{"formula": "single Ge impurity atom in glassy SiO2 with 1 OH group to 6 Si", "case": "charge state 0, averaged over cells", "xc": "r2SCAN", "remark": "not checked against measurements; the glass is a bond-switching model", "Em (10 Å, from lowest-energy site) [eV]": 3.08}
{"formula": "single Mo interstitial in a-C:H with 36% H content", "case": "charge state 0, averaged over cells", "xc": "r2SCAN", "remark": "not checked against measurements; the glass is a bond-switching model; an electronic state is unsure; may be too low, as a lower state was found", "Em (10 Å, from lowest-energy site) [eV]": 3.87}
{"formula": "interstitial Zn impurity in a-Si:H with hydrogen concentration of 10 at.%", "case": "charge state 0, averaged over cells", "xc": "r2SCAN+rVV10 on r2SCAN geometries", "remark": "not checked against measurements; a learned potential made the glass; a saddle is unconfirmed; a lower path may be missing; may be too low, as a lower state was found", "Em (10 Å, from lowest-energy site) [eV]": 1.90}
{"formula": "Mo_i in a-SiN:H ([H] = 20 at.%)", "case": "charge state 0, averaged over cells", "xc": "r2SCAN", "remark": "not checked against measurements; the glass is a bond-switching model; a lower path may be missing; the glass settles at the lowest site, which raises the barrier; may be too low, as a lower state was found", "Em (10 Å, from lowest-energy site) [eV]": 3.34}
{"formula": "an extra Al atom in amorphous Ta2O5", "case": "charge +3, mean over cells", "xc": "r2SCAN+rVV10 on r2SCAN geometries", "remark": "not checked against measurements; a learned potential made the glass", "Em (10 Å, from lowest-energy site) [eV]": 2.49}